DFT results

a (10-13)-oriented RbCu4S4 surface [P-3m1, no. 164] was studied in DFT (PBE), where its work function equals 4.26 eV.
a (031)-oriented Mg3Pd5 surface [Pbam, no. 55] was studied in DFT (r2SCAN), where its surface energy γ equals 1.41 J m-2.
Within DFT (PBEsol), SmNiGe [Pnma, no. 62] is found to have a ΔE_f of -0.78 eV atom⁻¹.
Within VASP (PBEsol with hybrid band edges), 10^17.9 cm⁻³ Zn-doped GaAs from growth at 750 °C and anion share 0.5 is found to have a base-10 logarithm of the hole concentration per cm³ of 17.83, an acceptor depth of 0.0223 eV and a solute supersaturation Δμ of -0.786 eV.